DFT results

When orthorhombic PdSn$_3$ (Pmmn) (+0.5% biaxial strain in the (001) plane) is calculated with MACE-MPA-0 (machine-learned potential), the energy relative to the unstrained cell is 0.231 meV/atom and the mean in-plane stress, positive in tension is 0.305 GPa.

When monoclinic Pb$_2$Zr$_3$O$_8$ (C2/m) (+1.5% biaxial strain in the (010) plane, other dimensions held) is calculated with PBEsol, the energy relative to the unstrained cell is 3.489 meV/atom and the mean in-plane stress, positive in tension is 2.366 GPa.

We ran MACE-MPA-0 (machine-learned potential) on monoclinic Cu$_5$Ge (C2/m) (-2.4% biaxial strain in the (100) plane) and found that its energy relative to the unstrained cell is 9.117 meV/atom and its mean in-plane stress, positive in tension is -4.923 GPa.

We ran PBEsol on tetragonal BaLa$_2$Nb$_2$O$_9$ (I4/mmm) (+1% uniaxial strain along [100]) and found that its energy relative to the unstrained cell is 1.061 meV/atom and its uniaxial stress, positive in tension is 2.577 GPa.

When TlInB2O6 (R-3) (-3% biaxial strain in the (11-20) plane) is calculated with PET-OMAD-S (machine-learned potential), the energy relative to the unstrained cell is 13.95 meV/atom and the mean in-plane stress, positive in tension is -6.994 GPa.

We ran PET-OMAD-S (machine-learned potential) on LaCuPb (P63mc) (+1.5% biaxial strain in the (10-10) plane) and found that its energy relative to the unstrained cell is 3.121 meV/atom and its mean in-plane stress, positive in tension is 1.349 GPa.

When MnP-type NiSi (Pnma) (+3.6% shear strain between [001] and [100]) is calculated with PET-OMAD-S (machine-learned potential), the energy relative to the unstrained cell is 5.992 meV/atom and the shear stress is 4.524 GPa.

We ran PET-OMAD-S (machine-learned potential) on hexagonal Zr$_6$FeGaSn (P$\bar{6}$) (-2% biaxial strain in the (0001) plane) and found that its energy relative to the unstrained cell is 5.220 meV/atom and its mean in-plane stress, positive in tension is -1.816 GPa.

We ran PBEsol on YCu2Sn2 (P4/nmm) (+1% biaxial strain in the (001) plane) and found that its energy relative to the unstrained cell is 1.506 meV/atom and its mean in-plane stress, positive in tension is 1.158 GPa.

We ran PET-OMat-S (machine-learned potential) on tetragonal Zr$_2$IrNi$_3$Si$_4$ (P$\bar{4}$m2) (+0.5% biaxial strain in the (001) plane) and found that its energy relative to the unstrained cell is 0.408 meV/atom and its mean in-plane stress, positive in tension is 0.923 GPa.

We ran r²SCAN on orthorhombic Ir$_6$NiRu (Cmmm) (+2.4% biaxial strain in the (001) plane, other dimensions held) and found that its energy relative to the unstrained cell is 38.72 meV/atom and its mean in-plane stress, positive in tension is 17.75 GPa.

We ran SevenNet-0 (machine-learned potential) on cubic Mo$_{15}$Co (Pm$\bar{3}$m) (+1.5% uniaxial strain along [111], other dimensions held) and found that its energy relative to the unstrained cell is 2.778 meV/atom and its uniaxial stress, positive in tension is 3.760 GPa.